Q: What does SevenNet-0 (machine-learned potential) give for Co5CuIn6 (Cmmm)?
A: The softest optical mode frequency at q = 0 (negative if unstable) is 17.02 cm-1.